Relaxed structures from a DFT study of these cases:
- C on O's site with added H near the interface of amorphous Al2O3 on bixbyite In2O3(001)
- C on O's site near the interface of amorphous Al2O3 on bixbyite In2O3(001)

They can include metastable forms and reference structures, such as a clean host or a free molecule. Learned potentials proposed many of the starting structures, and made any amorphous part.

A periodic cell (Al44CHIn48O137, charge +2, net moment 1 μB), relaxed in r2SCAN:
231
Lattice="10.1571 0 0 0 10.1571 0 0 0 26.5713" pbc="T T T"
O 6.688 4.116 0.059
O 2.118 4.538 0.162
O 3.898 9.349 0.315
In 2.638 7.713 0.949
In 0.178 4.948 0.984
In 7.951 2.705 1.149
In 0.216 9.786 1.057
In 2.746 2.76 1.172
In 5.3 5.401 1.169
In 7.618 7.713 1.172
In 5.27 0.496 1.274
O 9.324 1.218 2.066
O 1.215 6.402 2.104
O 6.323 9.068 2.138
O 4.254 3.971 2.187
O 3.998 6.751 2.314
O 1.727 9.125 2.409
O 3.672 1.292 2.539
O 8.816 4.145 2.463
O 6.759 6.285 2.492
O 9.09 8.635 2.466
O 6.529 1.712 2.582
O 1.406 3.612 2.588
In 7.844 0.105 3.319
In 2.682 5.205 3.286
In 0.503 7.728 3.638
In 4.942 2.636 3.737
In 10.018 2.673 3.651
In 5.514 7.715 3.66
In 2.675 0.125 3.983
In 7.809 5.203 4.018
O 8.769 1.263 4.842
O 1.371 1.692 4.796
O 6.47 3.644 4.795
O 1.75 6.33 4.847
O 9.123 6.787 4.771
O 4.021 8.699 4.786
O 6.798 9.172 4.833
O 3.677 4.101 4.862
O 9.23 4.014 5.232
O 6.343 6.414 5.215
O 1.272 9.093 5.21
O 4.117 1.304 5.271
In 0.166 0.491 6.196
In 2.705 2.689 6.193
In 7.807 2.686 6.209
In 5.248 4.854 6.186
In 0.171 5.563 6.191
In 2.671 7.761 6.208
In 7.785 7.768 6.164
In 5.259 9.954 6.201
O 4.105 6.391 7.121
O 9.189 9.118 7.147
O 6.364 1.351 7.172
O 1.283 4.027 7.179
O 1.738 1.273 7.539
O 6.823 4.124 7.537
O 8.741 6.35 7.525
O 9.143 1.725 7.625
O 4.044 3.654 7.637
O 1.351 6.789 7.616
O 6.449 8.732 7.596
O 3.713 9.153 7.659
In 7.778 0.172 8.383
In 2.692 5.214 8.391
In 4.944 7.657 8.612
In 0.518 2.711 8.74
In 9.941 7.773 8.71
In 5.603 2.725 8.752
In 2.671 0.2 9.074
In 7.79 5.251 9.079
O 6.425 6.846 9.839
O 1.323 8.762 9.776
O 6.856 1.333 9.925
O 4.062 1.743 9.899
O 9.143 3.674 9.852
O 3.655 6.441 9.892
O 8.721 9.214 9.923
O 1.744 4.15 9.979
O 1.276 1.377 10.326
O 6.385 4.096 10.299
O 9.21 6.441 10.316
O 3.867 9.355 10.692
In 2.503 7.622 11.224
In 0.094 10.011 11.237
In 2.712 2.696 11.343
In 7.833 2.758 11.286
In 0.135 4.854 11.306
In 5.272 5.636 11.303
In 7.763 7.801 11.298
In 5.338 0.69 11.351
H 3.342 9.704 11.452
O 4.149 4.074 12.173
O 6.343 9.198 12.185
O 9.213 1.385 12.361
O 1.165 6.372 12.403
O 6.809 6.41 12.62
O 6.503 1.898 12.677
O 8.764 4.147 12.666
O 4 6.875 12.652
O 9.181 8.761 12.661
C 1.807 9.242 12.654
O 3.697 1.373 12.823
O 1.376 3.631 12.755
In 7.731 0.151 13.439
In 2.727 5.268 13.416
In 4.947 2.807 13.865
In 0.402 7.683 13.929
In 5.468 7.79 13.931
In 9.995 2.761 13.955
In 7.861 5.336 14.186
In 2.545 0.167 14.37
O 3.852 4.326 14.854
O 8.884 7 14.941
O 6.965 8.992 14.853
O 4.153 9.088 15.046
O 6.711 3.622 15.089
O 8.663 1.156 15.207
O 5.781 1.309 15.2
O 1.031 1.488 15.175
O 2.059 6.342 15.245
O 6.079 6.191 15.257
O 9.353 4.204 15.38
O 1.066 8.935 15.51
Al 7.243 2.047 15.795
Al 7.947 8.119 15.963
Al 4.763 0.216 16.091
Al 10.102 0.218 16.151
O 3.31 1.217 16.306
Al 5.984 4.773 16.256
Al 3.07 4.997 16.322
O 1.62 3.947 16.483
Al 1.693 7.379 16.702
Al 1.874 2.151 16.802
Al 0.056 4.82 16.783
O 9.074 9.099 16.955
O 4.614 4.126 17.174
O 0.154 6.548 17.276
O 7.441 4.908 17.381
O 6.987 7.65 17.357
O 5.625 10.009 17.544
O 0.576 1.129 17.593
O 7.312 2.124 17.559
O 3.015 6.283 17.597
O 1.404 8.59 18.031
Al 7.993 3.53 18.436
O 9.764 3.994 18.397
Al 7.421 6.333 18.398
Al 9.809 8.14 18.363
O 2.398 2.827 18.549
Al 5.836 8.456 18.498
Al 4.123 3.248 18.612
Al 6.518 0.891 18.717
O 4.155 8.243 18.974
Al 0.697 0.723 19.323
Al 3.772 6.435 19.309
O 5.909 6.52 19.254
Al 2.545 8.773 19.334
O 4.987 1.855 19.393
O 8.728 6.967 19.445
Al 1.061 3.597 19.494
O 6.804 9.446 19.59
O 6.883 3.967 19.721
O 4.164 4.603 19.725
O 9.705 9.523 19.657
O 2.398 0.301 19.802
O 7.686 1.485 20.033
O 2.166 7.254 20.137
O 0.247 2.194 20.248
Al 5.859 5.305 20.622
O 1.779 4.716 20.667
Al 8.195 9.883 20.67
Al 3.905 1.021 20.773
Al 6.467 2.587 20.909
O 4.352 6.356 21.219
Al 8.454 6.819 21.251
O 3.064 2.432 21.549
Al 3.583 4.228 21.5
Al 1.5 6.312 21.46
O 5.531 1.212 21.723
Al 9.273 2.306 21.665
O 5.399 3.936 21.793
O 7.173 5.759 21.765
O 7.855 8.416 21.805
O 3.699 9.49 21.77
O 9.943 6.154 21.971
O 9.104 0.567 22.062
O 7.751 3.029 22.079
Al 3.95 7.741 22.196
O 0.176 3.387 22.646
O 2.313 7.301 22.755
Al 1.873 2.796 22.931
O 1.445 0.921 22.973
Al 6.821 4.227 23.087
O 2.794 4.468 23.091
Al 2.897 10.132 23.197
Al 6.955 8.331 23.35
Al 10.111 0.045 23.41
Al 9.865 4.975 23.398
Al 5.695 1.164 23.458
O 5.208 7.83 23.495
O 0.048 8.531 23.948
O 6.884 10.032 24.006
O 4.088 0.87 24.132
O 6.163 2.707 24.132
O 8.303 4.704 24.139
O 5.901 5.342 24.258
O 0.841 5.808 24.513
O 7.855 7.325 24.46
Al 1.701 7.603 24.485
O 2.51 9.235 24.617
O 1.742 2.979 24.707
O 9.477 1.021 24.813
Al 2.456 4.77 24.949
Al 4.896 6.671 24.877
O 3.167 6.677 25.28
Al 7.892 0.384 25.394
Al 7.415 5.694 25.371
Al 9.38 7.754 25.391
Al 0.496 2.156 25.6
O 4.282 4.397 25.599
Al 3.229 0.365 25.741
Al 5.511 3.023 25.723
O 6.013 6.803 26.311
O 0.864 8.003 26.293
O 8.56 9.157 26.323
O 6.87 1.345 26.427
O 4.266 1.879 26.47
O 9.663 3.209 26.549
O 8.787 6.317 26.541
O 1.608 1.054 26.554

A periodic cell (Al44CHIn48O137, charge +2, net moment 1 μB), relaxed in r2SCAN:
231
Lattice="10.1571 0 0 0 10.1571 0 0 0 26.5713" pbc="T T T"
O 6.695 4.126 0.051
O 2.12 4.539 0.159
O 3.907 9.352 0.307
In 2.642 7.72 0.948
In 0.184 4.955 0.984
In 0.22 9.791 1.052
In 7.958 2.715 1.15
In 2.754 2.767 1.17
In 5.306 5.405 1.166
In 7.627 7.718 1.167
In 5.273 0.503 1.274
O 9.332 1.227 2.055
O 1.222 6.41 2.101
O 6.337 9.079 2.125
O 4.262 3.975 2.185
O 4.006 6.751 2.297
O 1.734 9.134 2.392
O 3.68 1.305 2.527
O 8.826 4.154 2.458
O 6.77 6.288 2.483
O 9.099 8.641 2.458
O 6.538 1.721 2.578
O 1.417 3.622 2.586
In 7.858 0.113 3.315
In 2.694 5.214 3.285
In 10.033 2.681 3.649
In 0.512 7.74 3.634
In 5.532 7.721 3.642
In 4.956 2.653 3.739
In 2.691 0.135 3.968
In 7.824 5.215 4.016
O 4.035 8.708 4.718
O 8.792 1.268 4.832
O 1.394 1.709 4.794
O 6.482 3.666 4.792
O 1.766 6.342 4.84
O 9.136 6.796 4.769
O 6.82 9.175 4.825
O 3.696 4.126 4.87
O 9.25 4.026 5.225
O 6.356 6.426 5.205
O 1.286 9.104 5.182
O 4.133 1.324 5.251
In 0.209 0.501 6.185
In 2.728 2.701 6.197
In 7.822 2.696 6.188
In 5.26 4.89 6.199
In 0.194 5.576 6.188
In 2.709 7.771 6.181
In 7.792 7.766 6.17
In 5.269 9.959 6.171
O 6.38 1.363 7.143
O 9.235 9.114 7.128
O 1.309 4.046 7.177
O 4.141 6.428 7.162
O 6.847 4.135 7.525
O 8.772 6.361 7.526
O 3.691 9.199 7.501
O 1.768 1.292 7.56
O 9.175 1.737 7.593
O 1.379 6.809 7.606
O 6.465 8.749 7.593
O 4.061 3.661 7.652
In 7.836 0.159 8.311
In 2.719 5.252 8.393
In 0.532 2.719 8.729
In 5.631 2.74 8.723
In 4.924 7.77 8.693
In 9.99 7.784 8.71
In 2.736 0.172 9.062
In 7.812 5.254 9.066
O 6.959 1.351 9.834
O 6.466 6.828 9.824
O 1.359 8.793 9.79
O 9.159 3.675 9.866
O 3.668 6.392 9.939
O 8.744 9.22 9.916
O 4.111 1.728 9.962
O 1.746 4.16 9.956
O 4.183 9.153 10.237
O 1.313 1.389 10.333
O 6.4 4.077 10.293
O 9.249 6.442 10.303
In 5.495 0.449 11.026
In 2.711 7.817 11.229
In 0.13 10.019 11.228
In 2.713 2.751 11.277
In 7.821 2.757 11.29
In 0.166 4.889 11.299
In 5.293 5.634 11.268
In 7.812 7.758 11.28
O 4.166 4.058 12.17
O 6.377 9.127 12.185
O 9.19 1.384 12.375
O 1.232 6.439 12.362
O 6.368 1.774 12.55
O 6.838 6.381 12.613
O 9.218 8.765 12.649
O 1.385 3.662 12.739
O 8.771 4.138 12.663
O 4.06 6.877 12.668
C 1.898 9.294 12.677
H 3.814 0.664 12.76
O 3.439 1.503 13.058
In 7.723 0.132 13.417
In 2.738 5.306 13.388
In 4.995 2.86 13.824
In 10.01 2.773 13.938
In 0.407 7.657 13.909
In 5.492 7.766 13.944
In 7.875 5.334 14.185
In 2.394 0.052 14.58
O 3.846 4.346 14.837
O 8.877 7.009 14.939
O 6.955 8.996 14.857
O 4.15 9.087 15.041
O 6.71 3.61 15.068
O 8.603 1.128 15.218
O 5.715 1.337 15.191
O 0.952 1.494 15.236
O 2.029 6.351 15.247
O 6.088 6.173 15.258
O 9.346 4.195 15.375
O 0.958 8.912 15.553
Al 7.199 2.028 15.798
Al 7.929 8.109 15.971
Al 4.736 0.219 16.095
Al 9.998 0.235 16.202
Al 5.974 4.757 16.254
Al 3.051 4.982 16.31
O 3.239 1.145 16.377
O 1.603 3.934 16.485
Al 1.647 7.337 16.735
Al 1.827 2.14 16.846
Al 0.032 4.798 16.793
O 9.012 9.097 17.004
O 4.596 4.102 17.162
O 0.111 6.522 17.292
O 7.426 4.888 17.38
O 6.955 7.624 17.351
O 5.623 10.001 17.529
O 0.519 1.124 17.637
O 7.279 2.117 17.556
O 2.984 6.256 17.602
O 1.37 8.565 18.046
Al 7.973 3.509 18.445
O 9.745 3.971 18.404
Al 7.399 6.315 18.399
Al 9.773 8.135 18.391
Al 5.818 8.445 18.493
O 2.371 2.824 18.561
Al 4.1 3.241 18.613
Al 6.492 0.881 18.72
O 4.131 8.235 18.953
Al 3.753 6.427 19.311
O 5.887 6.512 19.253
Al 2.526 8.767 19.335
Al 0.668 0.715 19.362
O 4.959 1.841 19.385
Al 1.04 3.592 19.513
O 8.698 6.96 19.452
O 6.777 9.438 19.593
O 6.862 3.964 19.72
O 4.146 4.597 19.723
O 9.683 9.511 19.686
O 2.374 0.291 19.809
O 7.663 1.482 20.023
O 2.158 7.247 20.142
O 0.231 2.193 20.274
Al 5.843 5.303 20.626
O 1.763 4.715 20.673
Al 8.166 9.884 20.682
Al 3.892 1.016 20.776
Al 6.459 2.588 20.913
O 4.339 6.352 21.22
Al 8.438 6.819 21.261
O 3.054 2.43 21.547
Al 3.573 4.226 21.502
Al 1.49 6.31 21.471
O 5.524 1.211 21.72
Al 9.27 2.309 21.696
O 5.387 3.933 21.792
O 7.159 5.755 21.765
O 7.835 8.417 21.809
O 3.691 9.488 21.767
O 9.931 6.154 21.974
O 9.081 0.57 22.072
O 7.744 3.034 22.075
Al 3.942 7.738 22.2
O 0.172 3.39 22.665
O 2.305 7.304 22.758
Al 1.871 2.795 22.937
O 1.434 0.919 22.964
Al 6.812 4.231 23.089
O 2.789 4.468 23.09
Al 2.887 10.129 23.196
Al 10.102 0.044 23.413
Al 9.859 4.98 23.408
Al 6.944 8.336 23.359
Al 5.686 1.166 23.458
O 5.2 7.833 23.496
O 0.043 8.531 23.943
O 6.875 10.037 24.009
O 4.077 0.874 24.123
O 6.158 2.709 24.125
O 8.295 4.706 24.138
O 5.894 5.345 24.255
O 0.84 5.807 24.513
O 7.851 7.326 24.457
Al 1.698 7.604 24.492
O 2.506 9.237 24.617
O 1.75 2.975 24.71
O 9.475 1.028 24.811
Al 4.893 6.672 24.879
Al 2.46 4.77 24.95
O 3.165 6.675 25.276
Al 7.889 0.393 25.394
Al 7.41 5.694 25.374
Al 9.376 7.757 25.389
Al 0.498 2.16 25.602
O 4.287 4.395 25.597
Al 3.23 0.369 25.74
Al 5.52 3.021 25.725
O 6.015 6.807 26.306
O 0.864 8.001 26.284
O 8.559 9.164 26.315
O 6.869 1.364 26.419
O 4.268 1.881 26.462
O 9.665 3.22 26.542
O 8.787 6.322 26.536
O 1.61 1.056 26.551

A periodic cell (Al44CHIn48O137, charge +3), relaxed in r2SCAN:
231
Lattice="10.1571 0 0 0 10.1571 0 0 0 26.5713" pbc="T T T"
O 6.621 4.05 0.086
O 1.993 4.559 0.207
O 3.895 9.411 0.32
In 2.673 7.723 0.902
In 0.116 4.958 1.003
In 0.226 9.793 1.049
In 7.909 2.682 1.117
In 7.604 7.72 1.118
In 5.292 0.538 1.23
In 2.736 2.811 1.155
In 5.31 5.396 1.154
O 9.335 1.218 2.083
O 1.202 6.415 2.127
O 6.324 9.081 2.117
O 4.224 4.013 2.208
O 4.002 6.77 2.293
O 9.078 8.634 2.449
O 1.735 9.134 2.394
O 3.675 1.331 2.509
O 8.788 4.133 2.459
O 6.766 6.304 2.479
O 6.522 1.724 2.609
O 1.415 3.61 2.639
In 7.844 0.11 3.281
In 2.665 5.234 3.265
In 10.005 2.675 3.622
In 5.513 7.736 3.603
In 0.499 7.754 3.606
In 4.932 2.667 3.709
In 2.672 0.155 3.924
In 7.806 5.226 3.986
O 4.027 8.731 4.731
O 8.76 1.266 4.843
O 1.365 1.709 4.811
O 6.45 3.686 4.788
O 9.123 6.812 4.772
O 6.809 9.197 4.829
O 3.667 4.15 4.883
O 1.753 6.354 4.876
O 9.223 4.039 5.226
O 6.342 6.45 5.201
O 1.269 9.119 5.183
O 4.104 1.341 5.251
In 7.794 2.709 6.143
In 7.777 7.786 6.136
In 5.245 9.973 6.13
In 0.175 0.508 6.157
In 2.701 2.711 6.16
In 5.239 4.911 6.155
In 0.165 5.602 6.154
In 2.687 7.807 6.155
O 6.343 1.38 7.136
O 4.13 6.462 7.144
O 9.223 9.131 7.149
O 1.278 4.076 7.155
O 6.818 4.149 7.522
O 8.764 6.385 7.533
O 1.721 1.315 7.592
O 9.127 1.756 7.597
O 4.027 3.672 7.648
O 6.441 8.766 7.582
O 3.665 9.215 7.553
O 1.378 6.884 7.667
In 7.779 0.188 8.267
In 2.708 5.274 8.294
In 5.616 2.749 8.679
In 0.476 2.763 8.675
In 4.922 7.787 8.662
In 9.958 7.803 8.711
In 7.781 5.272 9.033
In 2.711 0.205 9.065
O 6.446 6.858 9.839
O 6.915 1.351 9.861
O 4.083 1.758 9.924
O 9.129 3.699 9.872
O 1.682 4.27 9.897
O 3.716 6.314 9.901
O 8.68 9.232 9.867
O 1.319 8.833 10.044
O 6.366 4.095 10.291
O 9.207 6.474 10.314
O 4.095 9.147 10.321
O 1.291 1.451 10.371
In 5.425 0.489 11.075
In 2.731 2.944 11.109
In 2.714 7.664 11.114
In 10.097 10.15 11.115
In 7.772 2.793 11.28
In 0.127 4.937 11.278
In 5.299 5.645 11.271
In 7.777 7.786 11.274
H 2.482 10.136 11.867
O 4.148 4.093 12.227
O 6.376 9.165 12.195
O 1.246 6.566 12.313
O 9.157 1.431 12.384
O 6.337 1.823 12.584
O 6.785 6.412 12.649
O 9.267 8.795 12.579
O 3.561 1.385 12.701
O 1.397 3.741 12.694
O 8.756 4.176 12.657
O 3.993 6.947 12.678
C 2.791 0.414 12.841
In 7.729 0.133 13.421
In 2.686 5.384 13.476
In 5.004 2.916 13.849
In 10.033 2.822 13.926
In 0.248 7.562 13.942
In 5.482 7.742 13.995
In 7.81 5.301 14.194
O 3.725 4.27 14.866
O 6.925 9.021 14.877
In 2.337 10.05 14.897
O 8.743 6.98 14.971
O 6.695 3.596 15.102
O 1.86 6.649 15.103
O 0.52 9.233 15.119
O 8.537 1.181 15.192
O 5.613 1.345 15.196
O 4.131 8.98 15.178
O 0.959 1.611 15.272
O 9.346 4.215 15.348
O 5.981 6.081 15.276
Al 7.121 2.003 15.813
Al 7.914 8.152 16.003
Al 4.746 0.171 16.151
Al 9.875 0.336 16.165
Al 6.07 4.732 16.363
O 3.213 1.064 16.471
O 1.583 3.934 16.502
Al 3.197 4.65 16.491
Al 10.124 4.713 16.836
Al 1.729 7.029 16.842
Al 1.79 2.12 16.886
O 9.013 9.111 17.021
O 4.706 3.912 17.194
O 0.123 6.425 17.311
O 6.983 7.55 17.342
O 7.527 4.832 17.427
O 5.702 9.946 17.52
O 0.496 1.096 17.645
O 7.275 2.069 17.552
O 3.067 6.064 17.562
O 1.456 8.496 17.826
O 9.77 3.884 18.438
Al 7.483 6.28 18.43
Al 9.822 8.135 18.357
O 2.416 2.828 18.542
Al 8.009 3.386 18.526
Al 5.87 8.38 18.501
Al 6.527 0.824 18.741
Al 4.168 3.142 18.712
O 4.16 8.154 18.847
O 5.94 6.457 19.237
Al 2.561 8.732 19.206
Al 0.702 0.695 19.385
O 4.975 1.713 19.388
Al 3.812 6.381 19.354
O 8.771 6.972 19.436
Al 1.094 3.572 19.561
O 6.824 9.388 19.597
O 2.408 0.231 19.744
O 6.844 3.883 19.714
O 4.203 4.555 19.734
O 9.76 9.463 19.666
O 7.716 1.462 19.985
O 2.158 7.219 20.019
O 0.291 2.163 20.291
Al 5.906 5.266 20.641
O 1.837 4.722 20.66
Al 8.219 9.84 20.699
Al 3.959 0.955 20.815
Al 6.528 2.551 20.967
O 4.38 6.368 21.184
Al 8.513 6.822 21.265
Al 1.554 6.332 21.432
O 3.108 2.401 21.519
Al 3.641 4.184 21.539
O 5.594 1.189 21.747
O 7.277 5.699 21.676
Al 9.371 2.282 21.75
O 5.453 3.913 21.807
O 7.86 8.394 21.814
O 3.744 9.479 21.764
O 10.012 6.161 21.945
O 9.151 0.534 22.051
O 7.828 2.988 22.088
Al 4.021 7.726 22.243
O 0.269 3.403 22.633
O 2.361 7.313 22.713
O 1.475 0.927 22.94
Al 1.945 2.787 22.977
Al 6.934 4.208 23.114
O 2.859 4.434 23.109
Al 2.923 10.129 23.193
Al 0.004 0.024 23.422
Al 9.964 4.989 23.39
Al 6.944 8.292 23.386
Al 5.728 1.159 23.506
O 5.226 7.753 23.529
O 0.117 8.514 23.924
O 6.901 10.009 24.009
O 4.089 0.908 24.105
O 8.436 4.672 24.136
O 6.118 5.384 24.147
O 6.184 2.714 24.156
O 7.965 7.341 24.426
O 0.905 5.839 24.494
Al 1.753 7.622 24.476
O 2.519 9.272 24.615
O 1.753 2.987 24.738
O 9.501 1.013 24.788
Al 4.877 6.369 24.907
Al 2.461 4.792 25.048
Al 7.496 5.75 25.279
O 3.161 6.754 25.312
Al 7.933 0.334 25.396
Al 9.458 7.742 25.389
Al 0.484 2.17 25.619
Al 5.367 3.223 25.632
O 4.252 4.602 25.598
Al 3.228 0.414 25.742
O 6.07 6.757 26.276
O 0.9 8.021 26.292
O 8.626 9.122 26.304
O 4.261 1.957 26.422
O 6.945 1.185 26.509
O 8.821 6.314 26.524
O 1.602 1.071 26.559
O 9.621 3.188 26.558

A periodic cell (Al44CHIn48O137, charge +3), relaxed in r2SCAN:
231
Lattice="10.1571 0 0 0 10.1571 0 0 0 26.5713" pbc="T T T"
O 6.598 4.025 0.1
O 1.98 4.554 0.211
O 3.879 9.403 0.323
In 2.661 7.713 0.896
In 0.1 4.949 1
In 0.219 9.783 1.044
In 7.895 2.67 1.118
In 5.298 5.382 1.146
In 7.593 7.709 1.113
In 5.28 0.525 1.23
In 2.72 2.799 1.154
O 9.328 1.207 2.086
O 1.184 6.405 2.134
O 6.315 9.067 2.114
O 4.211 4.001 2.204
O 3.988 6.753 2.281
O 9.07 8.62 2.445
O 1.721 9.123 2.4
O 3.663 1.32 2.51
O 8.776 4.121 2.466
O 6.758 6.287 2.48
O 6.514 1.708 2.613
O 1.405 3.598 2.643
In 7.843 0.097 3.27
In 2.651 5.227 3.255
In 9.993 2.664 3.625
In 0.485 7.747 3.61
In 5.505 7.711 3.592
In 4.925 2.66 3.701
In 2.667 0.139 3.928
In 7.794 5.211 3.995
O 4.021 8.708 4.703
O 1.351 1.691 4.808
O 6.442 3.666 4.799
O 9.112 6.807 4.783
O 6.825 9.171 4.814
O 8.75 1.248 4.853
O 3.663 4.156 4.869
O 1.731 6.337 4.89
O 4.105 1.334 5.249
O 9.215 4.026 5.241
O 6.332 6.436 5.212
O 1.26 9.101 5.204
In 2.688 2.734 6.123
In 7.774 7.776 6.149
In 5.29 9.965 6.078
In 0.16 0.492 6.17
In 7.787 2.687 6.156
In 5.233 4.892 6.167
In 0.145 5.605 6.172
In 2.682 7.771 6.151
O 6.346 1.354 7.163
O 1.268 4.099 7.165
O 4.101 6.426 7.157
O 9.208 9.138 7.205
O 3.738 9.187 7.437
O 6.827 4.132 7.53
O 8.756 6.375 7.545
O 1.729 1.363 7.562
O 9.12 1.732 7.623
O 4.032 3.644 7.634
O 6.463 8.746 7.583
O 1.378 6.906 7.76
In 2.695 5.218 8.35
In 7.755 0.174 8.359
In 4.941 7.752 8.634
In 5.631 2.735 8.701
In 0.463 2.767 8.656
In 9.907 7.81 8.746
In 2.987 0.318 8.841
In 7.783 5.252 9.048
O 6.408 6.802 9.843
O 6.861 1.3 9.943
O 4.103 1.805 9.937
O 9.127 3.664 9.897
O 1.701 4.072 9.946
O 3.678 6.297 9.901
O 1.52 9.069 9.924
O 8.624 9.149 9.965
O 4.168 9.131 10.216
O 1.498 1.224 10.318
O 6.35 4.089 10.279
O 9.182 6.468 10.334
C 1.416 10.121 10.927
In 2.776 7.713 11.102
In 5.247 0.535 11.239
In 2.721 2.793 11.336
In 7.705 2.809 11.308
In 0.132 4.942 11.275
In 5.233 5.587 11.272
In 7.612 7.724 11.338
H 2.277 10.034 11.612
In 9.641 9.993 11.606
O 4.083 4.131 12.249
O 1.229 6.67 12.267
O 6.212 9.171 12.29
O 8.915 1.493 12.547
O 6.244 1.904 12.594
O 1.313 3.799 12.731
O 8.712 4.236 12.655
O 6.659 6.359 12.679
O 3.949 6.955 12.674
O 3.456 1.381 12.867
O 8.858 8.602 12.858
In 2.646 5.415 13.469
In 7.347 0.247 13.632
In 4.832 2.829 13.877
In 9.933 2.885 13.944
In 0.255 7.593 13.996
In 5.383 7.748 14.014
In 7.74 5.315 14.209
In 2.487 0.355 14.425
O 0.745 9.444 14.76
O 3.703 4.325 14.87
O 8.772 6.909 15.028
O 6.803 8.953 14.994
O 4.024 9.158 14.97
O 6.613 3.628 15.108
O 1.832 6.627 15.122
O 8.559 1.197 15.24
O 5.768 1.277 15.152
O 0.991 1.725 15.188
O 9.241 4.176 15.424
O 5.954 6.157 15.361
Al 7.178 2.096 15.842
Al 10.006 0.327 16.015
Al 7.923 8.112 15.99
Al 4.732 0.191 16.086
O 3.292 1.262 16.292
Al 6.032 4.76 16.384
O 1.557 3.981 16.512
Al 3.177 4.681 16.491
Al 1.818 2.164 16.831
O 9.183 9.053 16.82
Al 10.094 4.732 16.851
Al 1.745 7.042 16.851
O 4.676 3.932 17.203
O 0.138 6.436 17.337
O 7.069 7.625 17.417
O 0.557 1.084 17.547
O 7.495 4.855 17.45
O 5.608 9.962 17.522
O 7.231 2.106 17.576
O 3.081 6.089 17.568
O 1.471 8.506 17.822
Al 9.833 8.128 18.304
O 2.399 2.833 18.527
Al 7.986 3.409 18.546
O 9.745 3.901 18.451
Al 7.482 6.297 18.462
Al 5.853 8.403 18.498
Al 6.477 0.847 18.733
Al 4.143 3.156 18.709
O 4.154 8.159 18.867
O 5.922 6.465 19.235
Al 2.554 8.734 19.213
Al 0.699 0.704 19.301
O 4.95 1.734 19.398
Al 3.815 6.389 19.359
Al 1.078 3.575 19.549
O 8.787 6.975 19.451
O 6.794 9.421 19.587
O 9.72 9.492 19.576
O 2.394 0.239 19.729
O 6.825 3.9 19.736
O 4.186 4.56 19.743
O 7.692 1.478 19.981
O 2.151 7.222 20.026
O 0.276 2.15 20.249
O 1.819 4.718 20.657
Al 5.893 5.275 20.652
Al 8.209 9.851 20.665
Al 3.934 0.96 20.811
Al 6.506 2.555 20.971
O 4.375 6.373 21.191
Al 8.512 6.827 21.267
Al 1.542 6.328 21.429
O 3.087 2.402 21.521
Al 3.625 4.183 21.541
O 5.571 1.191 21.747
Al 9.354 2.275 21.713
O 7.267 5.71 21.683
O 5.437 3.918 21.819
O 7.85 8.404 21.796
O 3.722 9.481 21.761
O 9.149 0.526 22.023
O 10.004 6.161 21.954
O 7.814 2.98 22.091
Al 4.007 7.729 22.242
O 0.25 3.395 22.609
O 2.35 7.307 22.714
O 1.462 0.927 22.948
Al 1.922 2.785 22.97
Al 6.923 4.2 23.117
O 2.838 4.434 23.109
Al 2.909 10.129 23.193
Al 10.143 0.025 23.407
Al 9.956 4.98 23.384
Al 6.934 8.294 23.368
Al 5.714 1.156 23.502
O 5.216 7.752 23.527
O 0.109 8.517 23.921
O 6.889 10.007 24.002
O 4.076 0.905 24.107
O 8.428 4.668 24.135
O 6.109 5.379 24.149
O 6.173 2.707 24.161
O 7.956 7.345 24.414
O 0.889 5.837 24.497
Al 1.744 7.617 24.47
O 2.514 9.264 24.613
O 1.724 2.992 24.732
O 9.481 1.008 24.779
Al 4.866 6.366 24.902
Al 2.445 4.788 25.046
Al 7.491 5.76 25.262
O 3.15 6.748 25.314
Al 7.918 0.326 25.391
Al 9.451 7.741 25.381
Al 0.465 2.162 25.612
Al 5.35 3.213 25.633
O 4.238 4.595 25.595
Al 3.218 0.405 25.74
O 6.063 6.749 26.273
O 0.889 8.018 26.293
O 8.616 9.116 26.302
O 4.246 1.946 26.424
O 6.934 1.168 26.514
O 8.81 6.31 26.517
O 1.588 1.065 26.553
O 9.607 3.176 26.563
